Calculated properties

a Mg2Rh2Si(100) slab [P4/mbm, No. 127] (6.1 Å film) was studied in r²SCAN, where its average nearest-neighbor distance equals 2.429 angstrom, its geometric slab thickness excluding atomic radii equals 4.858 angstrom and its shortest interatomic distance equals 2.208 angstrom.

a Ta4CN(010) slab [C2/m, No. 12] (9.3 Å film) was studied in r²SCAN, where its average nearest-neighbor distance equals 2.121 angstrom, its geometric slab thickness excluding atomic radii equals 7.661 angstrom and its shortest interatomic distance equals 2.065 angstrom.